HSE06 on r2SCAN geometries predicts that an O atom (bonded to 1 In, 1 Ga and 1 Zn; 3.18 Å from the defect) at an O vacancy with one H 4.2 Å away (charge -1; as H on metal; the missing O was bonded to 2 In, 1 Ga and 1 Zn; the metals nearest to the vacant site are In at 1.6 Å, In at 2.0 Å, Zn at 2.2 Å, Ga at 3.3 Å and Ga at 3.4 Å) in a-InGaZnO4 (remark: such values missed their lab check; a learned potential made the glass; metals trap two of the electrons, and in HSE06 such forms are almost never as stable as charge +1) has a ¹⁷O quadrupolar coupling constant C_Q of 5.95 MHz. HSE06 on r2SCAN geometries gives an O atom (bonded to 4 In; 3.94 Å from the defect) at interstitial H (charge +1; as a hydroxyl; nearest metals In at 2.5 Å, In at 2.6 Å, In at 2.7 Å, In at 2.8 Å and Zn at 2.9 Å) in a-InZnO (In:Zn = 5:1) (remark: such values missed their lab check; a learned potential made the glass) a ¹⁷O quadrupolar coupling constant C_Q of 2.54 MHz. r2SCAN gives an O atom (bonded to 2 In, 1 Ga and 1 Zn at 1.90 to 2.28 Å) (the lower in coupling of 2 such) in amorphous phase of In-Ga-Zn-O with 3:2:1 cation stoichiometry (non-defective cell, melt-quench realization 5) (remark: such values missed their lab check; a learned potential made the glass) a ¹⁷O quadrupolar coupling constant C_Q of -3.03 MHz and an asymmetry η_Q of the quadrupole coupling tensor of 0.70. LAK on r2SCAN geometries gives an O atom (bonded to 3 Ga; 3.17 Å from the defect) at an O vacancy (charge 0; the missing O was bonded to 2 Ga and 1 Zn; nearest metals Ga at 1.5 Å, Ga at 1.5 Å, Zn at 2.3 Å, Ga at 2.9 Å and Ga at 3.3 Å) in a-GaZnO (Ga:Zn = 2:1) (remark: such values missed their lab check; a learned potential made the glass; the sign means little, as η is near 1) a ¹⁷O quadrupolar coupling constant C_Q of -3.84 MHz.